Relaxed structures from a DFT study of interstitial C next to interstitial C in SiC (P63mc); 4H polytype

They can include metastable forms, forms that only their symmetry keeps from distorting, and reference structures, such as a clean host or a free molecule. Many lattices were held, and may come from another functional. Learned potentials proposed many of the starting structures, and made any amorphous part.

A supercell with the defect (50 C and 48 Si atoms, charge +1, net moment 1 μB), relaxed in r2SCAN:
98
Lattice="9.2337 5.3311 0 -9.2337 5.3311 0 0 5.3311 10.0772" pbc="T T T"
Si 1.541 2.68 0.008
Si -4.614 7.995 0.007
Si -1.53 7.993 0.005
C -1.638 2.489 1.827
C -3.278 5.329 1.833
C 0.337 5.523 1.82
C 1.523 2.694 1.903
C 3.181 5.347 1.883
C 6.159 5.253 1.871
C -6.22 5.371 1.872
C -4.615 7.973 1.897
C -1.52 7.968 1.902
C 4.615 7.995 1.901
C 1.603 8.084 1.876
C -0.021 10.675 1.888
Si -0.029 1.793 2.529
Si -2.152 4.084 2.493
Si -4.768 4.447 2.529
Si 4.656 4.399 2.522
Si 1.706 4.458 2.522
Si 6.087 6.972 2.529
Si -6.167 7.117 2.527
Si -3.075 7.072 2.529
Si 3.091 7.117 2.528
Si 0.1 7.244 2.523
Si -1.536 9.756 2.526
Si 1.52 9.829 2.521
C -0.637 4.967 2.64
C -0.877 4.821 3.937
C -2.063 4.137 4.354
C 1.687 4.459 4.412
C 6.08 6.992 4.422
C -6.168 7.113 4.417
C -3.064 7.06 4.421
C 3.077 7.11 4.421
C 0.089 7.225 4.416
C -4.582 9.726 4.415
C -1.538 9.759 4.42
C 1.513 9.828 4.416
C 4.48 9.764 4.419
C -0.034 12.471 4.421
Si -7.696 8.02 5.039
Si -4.618 7.973 5.041
Si -1.522 7.985 5.043
Si 4.591 7.985 5.044
Si -0.02 10.676 5.049
Si -3.257 5.311 5.084
Si 3.172 5.337 5.053
Si 0.323 5.513 5.094
Si 7.591 7.848 5.09
Si 1.589 8.079 5.059
Si -3.084 10.596 5.06
Si 3.018 10.69 5.058
C 0.022 5.34 6.91
C -4.615 7.992 6.924
C -1.531 7.994 6.926
C 1.553 8.019 6.943
C 4.616 8.001 6.928
C -3.073 10.65 6.945
C -6.138 10.673 6.931
C 0.001 10.671 6.941
C 3.074 10.674 6.938
C 6.135 10.655 6.942
C 1.543 13.341 6.919
C -1.55 13.307 6.953
Si -1.543 6.215 7.527
Si 0.003 14.212 7.542
Si 1.565 6.243 7.574
Si -6.146 8.895 7.552
Si -3.079 8.876 7.556
Si 0.003 8.894 7.566
Si 3.087 8.902 7.574
Si 6.148 8.877 7.57
Si -1.539 11.536 7.588
Si -4.61 11.56 7.559
Si 1.549 11.569 7.554
Si 4.61 11.56 7.573
C -1.535 6.2 9.415
C -6.141 8.904 9.444
C -3.081 8.88 9.444
C -4.626 11.564 9.438
C 1.577 11.582 9.434
C 0.003 14.222 9.444
C 1.535 6.235 9.456
C -0.004 8.896 9.478
C 3.084 8.896 9.467
C 6.159 8.873 9.458
C -1.535 11.54 9.49
C 4.633 11.559 9.456
Si -1.554 7.967 10.035
Si -3.109 10.657 10.044
Si 0.058 10.695 10.038
Si -0.003 5.335 10.069
Si -4.615 7.999 10.075
Si 6.165 10.645 10.061
Si -6.161 10.678 10.064
Si 3.108 10.674 10.073
Si 1.56 13.357 10.063

A supercell with the defect (50 C and 48 Si atoms, charge +1, net moment 1 μB), relaxed in HSE06:
98
Lattice="9.2337 5.3311 0 -9.2337 5.3311 0 0 5.3311 10.0772" pbc="T T T"
Si 1.542 2.68 0.007
Si -4.614 7.995 0.006
Si -1.53 7.994 0.005
C -1.636 2.489 1.827
C -3.276 5.33 1.833
C 0.334 5.522 1.819
C 1.523 2.694 1.903
C 3.182 5.347 1.883
C 6.159 5.252 1.87
C -6.221 5.371 1.871
C -4.615 7.972 1.897
C -1.52 7.969 1.902
C 4.618 7.997 1.902
C 1.604 8.084 1.877
C -0.021 10.675 1.888
Si -0.029 1.793 2.529
Si -2.159 4.08 2.496
Si -4.769 4.449 2.529
Si 4.656 4.399 2.522
Si 1.707 4.458 2.523
Si 6.088 6.97 2.529
Si -6.167 7.118 2.526
Si -3.074 7.072 2.53
Si 3.092 7.118 2.528
Si 0.1 7.245 2.523
Si -1.535 9.757 2.526
Si 1.52 9.83 2.521
C -0.633 4.968 2.645
C -0.882 4.819 3.934
C -2.065 4.136 4.353
C 1.687 4.459 4.412
C 6.081 6.991 4.422
C -6.168 7.113 4.417
C -3.064 7.06 4.422
C 3.077 7.109 4.421
C 0.089 7.224 4.416
C -4.582 9.725 4.415
C -1.537 9.76 4.42
C 1.513 9.829 4.416
C 4.479 9.765 4.419
C -0.033 12.471 4.422
Si -7.696 8.019 5.039
Si -4.618 7.973 5.04
Si -1.522 7.985 5.043
Si 4.592 7.986 5.043
Si -0.021 10.676 5.049
Si -3.259 5.312 5.084
Si 3.173 5.337 5.052
Si 0.325 5.514 5.093
Si 7.591 7.846 5.09
Si 1.589 8.08 5.058
Si -3.084 10.595 5.061
Si 3.017 10.69 5.058
C 0.021 5.34 6.91
C -4.615 7.992 6.924
C -1.531 7.994 6.927
C 1.553 8.018 6.943
C 4.616 8.002 6.928
C -3.074 10.65 6.945
C -6.138 10.673 6.931
C 0.001 10.671 6.941
C 3.074 10.674 6.938
C 6.135 10.655 6.942
C 1.543 13.341 6.919
C -1.55 13.307 6.954
Si -1.543 6.215 7.527
Si 0.003 14.212 7.542
Si 1.565 6.243 7.573
Si -6.146 8.895 7.552
Si -3.08 8.875 7.556
Si 0.003 8.893 7.566
Si 3.087 8.902 7.574
Si 6.148 8.877 7.57
Si -1.539 11.536 7.588
Si -4.61 11.56 7.558
Si 1.549 11.569 7.554
Si 4.61 11.56 7.574
C -1.535 6.2 9.414
C -6.141 8.904 9.445
C -3.081 8.88 9.444
C -4.627 11.564 9.438
C 1.577 11.582 9.434
C 0.003 14.222 9.444
C 1.535 6.236 9.455
C -0.004 8.896 9.477
C 3.085 8.896 9.467
C 6.159 8.873 9.457
C -1.535 11.54 9.49
C 4.633 11.559 9.457
Si -1.554 7.966 10.034
Si -3.109 10.658 10.043
Si 0.057 10.695 10.036
Si -0.003 5.335 10.069
Si -4.614 8 10.076
Si 6.165 10.646 10.06
Si -6.162 10.678 10.063
Si 3.108 10.674 10.073
Si 1.56 13.357 10.063

A supercell with the defect (50 C and 48 Si atoms, charge +1, net moment 1 μB), relaxed in PBEsol:
98
Lattice="9.2337 5.3311 0 -9.2337 5.3311 0 0 5.3311 10.0772" pbc="T T T"
Si -4.613 2.67 0
Si 1.542 2.68 0.008
Si -4.614 7.995 0.007
Si -1.529 7.994 0.005
C -1.635 2.478 1.823
C -3.287 5.336 1.828
C 0.337 5.522 1.814
C 1.522 2.694 1.903
C 6.159 5.248 1.869
C 3.184 5.349 1.882
C -6.224 5.373 1.87
C -4.616 7.971 1.897
C -1.521 7.967 1.903
C 4.62 7.998 1.902
C 1.606 8.085 1.876
C -0.023 10.675 1.889
Si -0.028 1.794 2.53
Si -2.169 4.075 2.484
Si -4.774 4.448 2.53
Si 4.655 4.397 2.523
Si 1.705 4.457 2.522
Si 6.086 6.967 2.53
Si -6.168 7.119 2.527
Si -3.073 7.072 2.53
Si 3.091 7.117 2.529
Si 0.099 7.242 2.524
Si -1.535 9.755 2.526
Si 1.518 9.83 2.522
C -0.643 4.966 2.634
C -0.878 4.82 3.942
C -2.065 4.137 4.354
C 1.688 4.457 4.41
C 6.079 6.991 4.421
C -6.168 7.114 4.417
C -3.063 7.061 4.422
C 3.076 7.109 4.42
C 0.088 7.225 4.414
C -4.582 9.724 4.413
C -1.537 9.759 4.42
C 1.512 9.829 4.415
C 4.478 9.764 4.418
C -0.032 12.472 4.422
Si -7.697 8.019 5.038
Si -4.617 7.971 5.04
Si -1.522 7.984 5.043
Si 4.594 7.987 5.043
Si -0.022 10.677 5.049
Si -3.26 5.315 5.086
Si 3.175 5.339 5.053
Si 0.33 5.515 5.101
Si 7.593 7.845 5.092
Si 1.591 8.08 5.06
Si -3.083 10.593 5.062
Si 3.016 10.692 5.06
C 0.022 5.339 6.916
C -4.615 7.992 6.924
C -1.531 7.994 6.926
C 1.553 8.018 6.943
C 4.617 8.003 6.927
C -6.139 10.673 6.931
C -3.073 10.651 6.946
C 0.002 10.672 6.941
C 3.076 10.674 6.939
C 6.135 10.655 6.944
C 1.543 13.342 6.919
C -1.548 13.308 6.956
Si -1.542 6.215 7.527
Si 0.003 14.213 7.545
Si 1.565 6.244 7.575
Si -6.146 8.895 7.552
Si -3.079 8.875 7.555
Si 0.003 8.894 7.566
Si 3.088 8.902 7.574
Si 6.149 8.878 7.571
Si -1.539 11.536 7.589
Si -4.61 11.561 7.557
Si 1.549 11.57 7.553
Si 4.61 11.562 7.575
C -1.534 6.199 9.413
C -6.14 8.904 9.444
C -3.079 8.88 9.444
C -4.627 11.566 9.436
C 1.58 11.583 9.432
C 0.004 14.221 9.445
C 1.535 6.236 9.457
C -0.004 8.896 9.477
C 3.085 8.897 9.467
C 6.159 8.872 9.458
C -1.534 11.54 9.491
C 4.635 11.56 9.458
Si -1.552 7.965 10.032
Si -3.109 10.659 10.04
Si 0.059 10.695 10.035
Si -0.002 5.334 10.071
Si 6.166 10.646 10.06
Si -6.161 10.679 10.063
Si 3.108 10.675 10.073
Si 1.561 13.357 10.063

A supercell with the defect (50 C and 48 Si atoms, charge +1, net moment 1 μB), relaxed in RPBE:
98
Lattice="9.2337 5.3311 0 -9.2337 5.3311 0 0 5.3311 10.0772" pbc="T T T"
Si 1.542 2.68 0.008
Si -4.614 7.996 0.007
Si -1.529 7.993 0.005
C -1.634 2.478 1.822
C -3.286 5.337 1.828
C 0.337 5.522 1.812
C 1.522 2.694 1.903
C 6.159 5.249 1.869
C 3.184 5.349 1.882
C -6.224 5.373 1.869
C -4.616 7.972 1.897
C -1.521 7.967 1.903
C 4.62 7.998 1.902
C 1.606 8.085 1.876
C -0.022 10.675 1.889
Si -0.027 1.793 2.53
Si -2.171 4.074 2.487
Si -4.772 4.448 2.53
Si 4.655 4.397 2.523
Si 1.705 4.458 2.522
Si 6.087 6.968 2.53
Si -6.168 7.119 2.527
Si -3.074 7.073 2.53
Si 3.091 7.118 2.529
Si 0.099 7.242 2.523
Si -1.535 9.754 2.526
Si 1.518 9.829 2.522
C -0.645 4.964 2.633
C -0.876 4.821 3.943
C -2.067 4.135 4.357
C 1.689 4.456 4.41
C 6.079 6.99 4.422
C -6.168 7.114 4.416
C -3.063 7.061 4.422
C 3.076 7.109 4.42
C 0.087 7.227 4.415
C -4.582 9.724 4.414
C -1.537 9.759 4.42
C 1.511 9.829 4.415
C 4.477 9.764 4.418
C -0.032 12.472 4.422
Si -7.696 8.019 5.039
Si -4.617 7.971 5.04
Si -1.523 7.984 5.043
Si 4.593 7.987 5.043
Si -0.022 10.677 5.049
Si -3.261 5.315 5.086
Si 3.175 5.339 5.053
Si 0.331 5.516 5.101
Si 7.592 7.843 5.093
Si 1.591 8.08 5.06
Si -3.083 10.593 5.062
Si 3.016 10.692 5.06
C 0.021 5.339 6.915
C -4.615 7.992 6.924
C -1.531 7.994 6.927
C 1.553 8.018 6.944
C 4.617 8.003 6.927
C -6.139 10.673 6.932
C -3.073 10.651 6.946
C 0.002 10.672 6.941
C 3.076 10.674 6.939
C 6.136 10.656 6.944
C 1.543 13.342 6.919
C -1.548 13.308 6.956
Si -1.542 6.215 7.527
Si 0.003 14.213 7.545
Si 1.565 6.243 7.575
Si -6.146 8.895 7.552
Si -3.079 8.875 7.556
Si 0.003 8.894 7.567
Si 3.088 8.902 7.575
Si 6.149 8.878 7.571
Si -1.539 11.536 7.59
Si -4.61 11.561 7.557
Si 1.549 11.57 7.553
Si 4.611 11.561 7.575
C -1.534 6.199 9.413
C -6.14 8.904 9.444
C -3.079 8.88 9.444
C -4.627 11.566 9.436
C 1.58 11.583 9.432
C 0.004 14.221 9.445
C 1.535 6.236 9.456
C -0.004 8.896 9.477
C 3.085 8.897 9.467
C 6.16 8.872 9.458
C -1.534 11.54 9.491
C 4.635 11.56 9.457
Si -1.552 7.965 10.031
Si -3.109 10.659 10.04
Si 0.059 10.695 10.033
Si -0.002 5.334 10.07
Si -4.613 8.001 10.076
Si 6.166 10.646 10.06
Si -6.161 10.679 10.063
Si 3.108 10.675 10.073
Si 1.561 13.357 10.063
